crystal	system	method	remark	transition level below conduction band (+1/0) [eV]	transition level below conduction band (0/-1) [eV]	transition level above valence band (+1/-1) [eV]	transition level above valence band (+1/0) [eV]	transition level above valence band (0/-1) [eV]
N on O's site in amorphous InGaZnO4	at an O site originally bonded to Ga at 1.89 Å, Ga at 1.89 Å, In at 2.20 Å	HSE06 (relaxed in HSE06)	a learned potential made the glass; not checked against measurements, and a related check on crystals missed; one site in one model	0.72	0.64	1.76	1.72	1.80